{"formula": "4H-SiC(000-1) with all other sites capped by H", "case": "reaction H2(g) + Cl* → H* + HCl(g) (exchange with a surface group; the two bonds swap partners) at a surface C atom, C-H at a neighbouring site, 0.98 nm² periodic surface cell", "xc": "rev-vdW-DF2//r2SCAN+rVV10", "remark": "not checked against measurements", "pre-reaction adsorption energy, negative when bound [eV]": -0.06, "ΔE_rxn from the separated reactants to the separated products [eV]": -0.57, "pre-desorption reaction energy, from separated reactants to adsorbed products [eV]": -0.71, "energy required to desorb the gaseous product [eV]": 0.14}
{"formula": "non-crystalline Na2Si2O5", "case": "reaction Na-O + H2O → Na-OH + H-O of one molecule with one Na-O bond, at one 2.33 Å bond picked as typical, with the attacked Na bonded to 5 O, and the leaving O to 1 Si and 3 Na at angles of 94°, 101° and 113° to the bond, before the molecule comes", "xc": "r2SCAN+rVV10", "remark": "a learned potential made the glass", "net atomic charge on the attacked Na (Bader) [e]": 0.88, "Bader charge of the leaving oxygen [e]": -1.60}
{"formula": "isolated neutral Li–Al atom pair", "case": "lowest potential curve found, separated-atom asymptote set to zero", "xc": "scalar-relativistic PBE0", "remark": "not checked against measurements", "interatomic potential energy U(r) at r = 1.2 Å [eV]": 8.403, "interatomic potential energy U(r) at r = 1.3 Å [eV]": 6.206, "interatomic potential energy U(r) at r = 1.4 Å [eV]": 4.544, "interatomic potential energy U(r) at r = 1.5 Å [eV]": 3.260, "interatomic potential energy U(r) at r = 1.6 Å [eV]": 2.267, "interatomic potential energy U(r) at r = 1.8 Å [eV]": 0.939}
{"formula": "gas-phase dissociative ionization e⁻ + c-C6H12 → C6H11 (SMILES [CH]1CCCCC1) + H⁺ + 2 e⁻", "case": "parent molecule: cyclohexane", "xc": "CCSD(T)//ωB97X-D3(BJ)", "thermochemical onset at 0 K [eV]": 17.80}
{"formula": "B/P co-doped amorphous silica (3 B and 2 P per 14 Si, Si28B6P4O75 supercell)", "case": "reaction B-O + HF → B-F + H-O of one molecule with one B-O bond, single representative site, bond length 1.36 Å, bond angle 127° at the leaving O, nearest neighbors 3 O for the attacked B and 1 B and 1 Si for the leaving O", "xc": "PBE0-D3(BJ) on r2SCAN+rVV10 geometries", "remark": "not checked against measurements; the glass is a bond-switching model", "pre-reactive complex energy relative to the separated reactants (free molecule and empty glass) [eV]": -0.62}
{"formula": "monoclinic ZrO2", "sg": "P21/c", "case": "interstitial C, charge +1, spin 1/2, about C1 symmetry", "xc": "DD-PBE0 on HSE06 geometries", "remark": "this charge is never the stable one", "total carbon spin population [electrons]": 0.56, "total oxygen spin population [electrons]": 0.29, "total zirconium spin population [electrons]": 0.15}
{"formula": "isolated neutral C–Al atom pair", "case": "for the lowest-energy unrestricted determinant found", "xc": "scalar-relativistic r2SCAN", "twice the total spin projection (2S_z) at 0.07 Å": 1, "twice the total spin projection (2S_z) at 0.1 Å": 1, "twice the total spin projection (2S_z) at 0.125 Å": 1, "twice the total spin projection (2S_z) at 0.15 Å": 1, "twice the total spin projection (2S_z) at 0.2 Å": 1, "twice the total spin projection (2S_z) at 0.25 Å": 1}
{"formula": "Si(100)-(2×1), with one H on each dimer atom", "case": "reaction Si-H* + AlMe3 → Si-AlMe2* + CH4 (ligand exchange on a hydrogen-ended surface), 1.18 nm² cell", "xc": "transition-state theory on RPBE//r2SCAN+rVV10", "remark": "not checked against measurements", "base-10 logarithm of the per-site rate (s⁻¹, per free site) of barrier crossing from the gas at 1 Torr and 100 °C": -17.2, "base-10 logarithm of the per-site rate (s⁻¹, per free site) of barrier crossing from the gas at 1 Torr and 200 °C": -13.5, "base-10 logarithm of the per-site rate (s⁻¹, per free site) of barrier crossing from the gas at 1 Torr and 300 °C": -11.1, "base-10 logarithm of the per-site rate (s⁻¹, per free site) of barrier crossing from the gas at 1 Torr and 400 °C": -9.4}
{"formula": "RuAl", "sg": "Pm-3m", "case": "free-standing 0.63 nm thick (110) film, 3 atomic layers, with 7.9 Cl atoms/nm² adsorbed in an ordered layer on the top face, 300 K, current along [001]", "xc": "RPBE on rescaled r2SCAN geometries", "remark": "not checked against measurements; functionals differ widely on its moments; the adsorbed atoms are so close that they probably repel and overlap", "Sharvin conductance per unit width with EF shifted by -0.2 eV [G₀/nm]": 9.66, "Sharvin conductance per unit width with EF shifted by -0.1 eV [G₀/nm]": 7.84, "Sharvin conductance per unit width with EF shifted by +0.1 eV [G₀/nm]": 6.57, "Sharvin conductance per unit width with EF shifted by +0.2 eV [G₀/nm]": 5.65}
{"formula": "amorphous In-Ga-Zn-O (In:Ga:Zn = 3:1:2)", "case": "O atom (neighbours Ga at 1.83 Å (which has 4 O), Ga at 2.02 Å (4 O), Zn at 2.12 Å (4 O), In at 2.14 Å (5 O); 1.69 Å from the defect) at an O vacancy (charge +2; the missing O was bonded to 1 In, 1 Ga and 2 Zn; nearest metals Ga at 1.9 Å, In at 2.4 Å, Zn at 2.4 Å, Zn at 2.9 Å and Zn at 3.0 Å), broadening of 1 eV, energy axis shifted so the ZnO peak matches experiment", "xc": "r2SCAN with half a core hole", "remark": "not checked against measurements; a learned potential made the glass; includes a lasting rearrangement of the glass", "oxygen K-edge photoabsorption cross section at peak 1 of 3 [Mb]": 1.28, "oxygen K-edge photoabsorption cross section at peak 2 of 3 [Mb]": 1.01, "photoabsorption cross-section σ at the 3rd of 3 O K-edge peaks [Mb]": 0.45}
{"formula": "atomic N adsorbed on hydroxylated bixbyite Y2O3(111), with 3.1 bridging OH per nm²", "case": "at an adsorbate coverage of 0.52 per square nanometre", "xc": "r2SCAN+rVV10", "remark": "a bond of the surface opens", "Bader net charge on the adsorbed molecule or its fragments [e]": -0.70, "adsorbate-induced shift of the vacuum level [eV]": 0.07, "absolute Hirshfeld spin moment of the adsorbate [μ_B]": 0.58}
{"formula": "the aqueous conversion of [MoO2(C7H5O3)(OH)(H2O)] (distorted octahedral, singlet, ligand bound by 1 carboxyl O and 1 phenolic O, protonated at carboxyl O) to [MoO2(C7H5O3)(OH)] (trigonal bipyramidal, singlet, ligand bound by 1 carboxyl O and 1 phenolic O, protonated at carboxyl O)", "case": "balanced by liquid water; ligand, in any protonation state: salicylate", "xc": "PBE0-D3(BJ)/SMD//B3LYP-D4 with no outer waters", "remark": "not checked against measurements", "standard Gibbs energy difference (products − reactants) at 25 °C [kJ mol⁻¹]": -0.1}
{"formula": "reaction Ti(CH3CH(CH3)O)3N* + H* → Ti(CH3CH(CH3)O)2N* + CH3CH(CH3)OH* on N/Ti-terminated TiN(100)", "xc": "rev-vdW-DF2", "remark": "this method puts whole depositions too far uphill", "energy change of the surface reaction, each species adsorbed on its own [eV]": 0.89}
{"formula": "amorphous InGaZnO4 (cooled at 270 K/ps)", "case": "O atom (bonded to 1 In and 3 Zn; 3.16 Å from the defect) at interstitial H (charge -1; as a hydroxyl; nearest metals Zn at 2.4 Å, Zn at 2.5 Å, Ga at 2.5 Å, Zn at 2.9 Å and Zn at 3.1 Å)", "xc": "HSE06 on r2SCAN geometries", "remark": "such values missed their lab check; a learned potential made the glass; metals trap two of the electrons, and in HSE06 such forms are almost never as stable as charge +1; the sign means little, as η is near 1", "¹⁷O NMR quadrupolar coupling parameter C_Q [MHz]": -1.34}
{"formula": "γ-indium monoselenide", "case": "Ge-on-Se substitution, at the 3a Wyckoff position with 3 In nearest neighbours, average distance 2.65 Å", "xc": "HSE06", "zero-phonon transition energy for hole capture by the q = -1 defect [eV]": 0.65, "Franck-Condon shift dFC for capture of a hole by a center of charge -1 [eV]": 0.24, "average phonon energy ⟨ħω⟩ for hole trapping at a defect of charge -1 [meV]": 12, "lower-bound Huang-Rhys factor for capture of a hole by the defect with charge -1": 19.8, "classical barrier ΔEb for non-radiative hole capture in the -1 charge state [eV]": 0.18, "emission maximum assuming radiative hole capture by a center of charge -1 [eV]": 0.41}
{"formula": "Pca2₁ ZrO2 with Ca on 3.12% and Ta on 6.25% of the cation sites", "case": "fully relaxed Zr29Ta2CaO64 supercell, one special quasi-random structure", "xc": "HSE06", "remark": "not checked against measurements", "BH [GPa]": 201, "GH [GPa]": 106}
{"formula": "Rh5Mg2GeB2", "sg": "P4/mbm", "case": "r²SCAN geometry", "xc": "r2SCAN", "G/A (ballistic) across (001) [×10¹⁵ S/m²]": 0.306, "G/A (ballistic) across (100) [×10¹⁵ S/m²]": 0.225, "G/A (ballistic) across (110) [×10¹⁵ S/m²]": 0.224, "G/A (ballistic) across (101) [×10¹⁵ S/m²]": 0.300, "G/A (ballistic) across (111) [×10¹⁵ S/m²]": 0.295}
{"formula": "NiLuB4", "sg": "Pbam", "case": "r2SCAN cell and atomic positions, with b > a > c", "xc": "HSE06", "ρλ along the a axis at constant λ [×10⁻¹⁶ Ω m²]": 19.6, "ρλ along the b axis at constant λ [×10⁻¹⁶ Ω m²]": 33.2, "resistivity–mean free path product for transport along c, constant-λ approximation [×10⁻¹⁶ Ω m²]": 11.3, "ρ×λ figure of merit (constant mean free path, from the isotropic average of the conductivity tensor) [×10⁻¹⁶ Ω m²]": 17.7}
{"formula": "AlIr", "sg": "Pm-3m", "case": "free-standing (100) nanofilm (thickness 0.45 nm), conduction along [010] at 300 K, 3 layers of atoms, each face ending in aluminum", "xc": "PBEsol on rescaled r2SCAN geometries", "remark": "not checked against measurements", "Sharvin conductance per unit width with EF shifted by -0.2 eV [G₀/nm]": 4.67, "Sharvin conductance per unit width with EF shifted by -0.1 eV [G₀/nm]": 5.07, "Sharvin conductance per unit width with EF shifted by +0.1 eV [G₀/nm]": 6.46, "Sharvin conductance per unit width with EF shifted by +0.2 eV [G₀/nm]": 6.70}
{"formula": "Ru(0001) with adsorbed SiH2OC(CF3)(CHC(CF3)(O))", "xc": "rev-vdW-DF2", "C–H bond length in the adsorbate [angstrom]": 1.15, "O–Si bond length in the adsorbate [angstrom]": 1.69, "d_max(Si-H) within the adsorbate [angstrom]": 1.80, "d_max(C-F) within the adsorbate [angstrom]": 1.39}
{"formula": "gas-phase dissociative ionization e⁻ + TaF5(thf) → TaF5 + THF⁺ + 2 e⁻", "case": "thf: tetrahydrofuran", "xc": "B2GP-PLYP-D3(BJ)//ωB97X-D3(BJ)", "remark": "not checked against measurements", "thermochemical onset at 0 K [eV]": 10.72}
{"formula": "aminated monoclinic HfO2(001) with 3.8 nm⁻² of bridging NH2 and 3.8 nm⁻² of bridging OH", "case": "etch step *Hf + *NH2 + HBr(g) → *Hf-Br + NH3(g) (HBr turning NH2 into NH3), 1.06 nm² surface cell", "xc": "r2SCAN+rVV10", "remark": "the surface is metastable, as it has a lower form", "new Hf–Br bond length in the product [angstrom]": 2.72}
{"formula": "reaction Ni(tmeda)Cl2* + Si* → Ni(tmeda)Cl* + SiCl* on Ni-terminated δ-Ni2Si(100) (axes b < a < c)", "case": "tmeda: tetramethylethylenediamine", "xc": "rev-vdW-DF2", "remark": "this method missed its lab check; the surface itself rearranges", "ΔE‡ from the separately adsorbed reactants [eV]": 0.81}
{"formula": "gaseous MoH2Cl3", "case": "name: trichlorodihydridomolybdenum", "xc": "binary-encounter-Bethe (BEB) theory on Hartree-Fock orbitals with an ωB97M-V threshold", "remark": "not checked against measurements; Hartree-Fock's electronic state may differ from DFT's", "total electron ionization (EI) cross-section maximum [Å²]": 14.0, "electron energy at the peak of the ionisation cross section [eV]": 73}
{"formula": "gaseous SbFBr⁻", "case": "singlet, anion of: bromofluoroantimony", "xc": "ωB97X-D3(BJ)", "remark": "a ground state's spin is unsure", "d(Sb–F) [angstrom]": 1.988, "d(Sb–Br) [angstrom]": 2.591, "Br–Sb–F valence angle [deg]": 95}
{"formula": "dissociation of adsorbed cyclo[CH2CH2CH2CH2CH2] into cyclo[CH2CH2CH2CH2CH]* and H* on Ir(211)", "xc": "harmonic transition-state theory on r2SCAN+rVV10//rev-vdW-DF2", "remark": "the same calculation in rev-vdW-DF2 missed its lab check on barriers", "log10 of the forward rate coefficient in s⁻¹ at 200 °C": 11.0, "log10 of the forward rate coefficient in s⁻¹ at 300 °C": 11.2, "log10 of the forward rate coefficient in s⁻¹ at 400 °C": 11.3, "log10 of the site-normalized backward rate constant in s⁻¹ at unit coverages, 300 °C": 2.1, "log10 of the reactive uptake coefficient per gas-surface collision at T = 300 °C": 0.0}
{"formula": "gaseous TaF5(thf)", "case": "name: pentafluoro(tetrahydrofuran)tantalum", "xc": "ωB97X-D3(BJ)", "ZPVE [eV]": 3.582}
{"formula": "gas-phase reaction Zn(OEt)2 + H2S → Zn(OEt)(SH) + EtOH", "xc": "transition-state theory on ωB97M(2)//PBE0-D3(BJ)", "remark": "not checked against measurements; the reactants first form a complex; the barrier from the reactants' complex may be much higher", "decadic logarithm of the rate per molecule (s⁻¹) at T = 200 °C with 100 Pa of the co-reactant": 3.7, "decadic logarithm of the rate per molecule (s⁻¹) at T = 300 °C with 100 Pa of the co-reactant": 3.4, "decadic logarithm of the rate per molecule (s⁻¹) at T = 400 °C with 100 Pa of the co-reactant": 3.3}
{"formula": "model SiOCH: methylated a-SiO2, 2.8 Si-CH3 nm⁻², 1.4 OH nm⁻²", "case": "reaction O-H* + Ta(NMe2)5 → O-Ta(NMe2)4* + HNMe2 (Ta(NMe2)5 = pentakis(dimethylamido)tantalum) at a full inhibitor layer of (dimethylamino)trimethylsilane (bound by SiMe3(NMe2) + H* → SiC3H9* + C2H7N; 0.7 per nm²), 1.45 nm² supercell", "xc": "r2SCAN+rVV10", "remark": "one patch of a glass that a learned potential made; the slab may have a lower form", "Bader charge of the reacting O atom at the transition state [e]": -1.54, "Bader charge of the reacting H atom at the transition state [e]": 0.58, "Bader charge of the reacting Ta atom at the transition state [e]": 2.65, "Bader charge of the reacting N atom at the transition state [e]": -1.22}
{"formula": "Be (beryllium)", "sg": "P6_3/mmc", "case": "four-layer cubic inclusion on (0001), both interfaces combined", "xc": "r2SCAN", "remark": "rough", "excess volume per unit fault area, ΔV/A [angstrom]": 0.13}
{"formula": "amorphous InZnO_x (In/Zn = 1/5)", "case": "Zn atom (bonded to 4 O; to 5 O without the defect; 2.54 Å from the defect) at an O vacancy (charge +2; the missing O was bonded to 4 Zn; nearest metals Zn at 1.9 Å, Zn at 2.0 Å, Zn at 2.1 Å, Zn at 2.5 Å and Zn at 2.9 Å)", "xc": "LAK on r2SCAN geometries", "remark": "such values missed their lab check; a learned potential made the glass", "C_Q(⁶⁷Zn) [MHz]": -18.8}
{"formula": "wurtzite Al0.75Sc0.25N doped with Zr (18.8% of cation sites), charge-compensated by cation vacancies (6.25% of cation sites)", "case": "stress-free, Al24Sc12Zr9N48 SQS supercell, one configuration, monodomain", "xc": "HSE06", "remark": "not checked against measurements", "elastic constant C11 [GPa]": 270, "elastic constant C12 [GPa]": 162, "elastic constant C13 [GPa]": 131, "elastic constant C33 [GPa]": 169, "elastic constant C44 [GPa]": 119}